CrB-type zirconium monosilicide | DFT (r2SCAN) | a-axis resistivity at 300 K 15 micro-ohm cm | electrical resistivity along the b axis at 300 K 14 micro-ohm cm | ρ (I ∥ c) at 300 K 11 micro-ohm cm; vs experiment: ZrSi (phase not stated): resistivity = 49.4 μΩ cm (293 K), resistivity = 49 μΩ cm (298 K)
Cu₃AuS₂ (space group P1), hole carriers | r2SCAN+SOC (remark: The undoped crystal's own electrons and holes change the coefficient by 10 μV/K or more up to 10¹⁸ per cm³ at 600 K and up to 10¹⁹ at 900 K, and the second set's often at heavier doping and lower temperature too. Those values, of which some even have their sign reversed, hang on the gap, and on giving electrons and holes the same relaxation time. r2SCAN usually makes a gap too narrow. HSE06 gives these bands a gap of 1.12 eV) | maximum power factor divided by relaxation time at 300 K with a Seebeck coefficient magnitude of at least 100 μV/K 4.0 ×10¹⁰ W/(m K² s) | maximum power factor divided by relaxation time at 600 K with a Seebeck coefficient magnitude of at least 100 μV/K 12 ×10¹⁰ W/(m K² s)
CoBO₃ (space group R-3c) | r2SCAN+U | static dielectric constant ε_0 8.0
CsH2PO4 (space group P21/m) | DFT (r2SCAN) (remark: has imaginary modes) | largest imaginary phonon frequency -778 cm-1 | maximum phonon frequency 3053 cm-1 | maximum ω_LO(Γ) 3043 cm-1
Sr₂CaSb₂ (space group P-3m1) | r2SCAN and r2SCAN+rVV10 | electronic dielectric constant 8.32 | ionic contribution to the dielectric constant 7.36 | index of refraction 2.88 | birefringence Δn 0.057 | below-bandgap Fresnel reflectance 0.235 | electronic polarizability 30.8 Å³ per formula unit
Ba2GdCl7 (space group P21/c), at 300 K | r2SCAN+rVV10 | κ_L along a 0.65 W/(m K) | κ_L,b 0.60 W/(m K) | lattice thermal conductivity along [001] 0.71 W/(m K)
half-Heusler ZrPtSn | DFT (r2SCAN) | vib. free energy (50 K) 27 meV per atom | vib. free energy (100 K) 24 meV per atom | vib. free energy (200 K) 3 meV per atom | vib. free energy (298 K) -28 meV per atom | vib. free energy (600 K) -167 meV per atom | vib. free energy (1000 K) -412 meV per atom
BaRuIrGe₂ (space group I-4m2) | PBEsol+SOC | T_c using a Morel–Anderson pseudopotential μ* of 0.10 0.00 K | T_c using a Morel–Anderson pseudopotential μ* of 0.16 0.00 K